{"formula": "Zn2SnAs3", "sg": "Cc, no. 9", "case": "neutral vacancy on the zinc sublattice (site 1 of 2), 36-atom cell", "xc": "hybrid DFT (HSE06)", "electronic DOS in a window of about ±0.4 eV centered on the Fermi energy [states/eV per atom]": 0.226}
{"formula": "Ta4AuSiC2", "sg": "P-6m2", "case": "Cu substituting for Au, 1 in 4", "xc": "OFR2", "electronic DOS in a window of about ±0.4 eV centered on the Fermi energy [states/eV per atom]": 0.431}
{"formula": "LaRhGa", "sg": "P6_3/mmc, no. 194", "case": "neutral vacancy on the rhodium sublattice, 24-atom cell", "xc": "DFT (r2SCAN)", "electronic DOS in a window of about ±0.4 eV centered on the Fermi energy [states/eV per atom]": 0.774}
{"formula": "Nb8Sn", "sg": "I4/mmm, no. 139", "xc": "vdW-DF3-opt1", "electronic DOS in a window of about ±0.4 eV centered on the Fermi energy [states/eV per atom]": 1.075}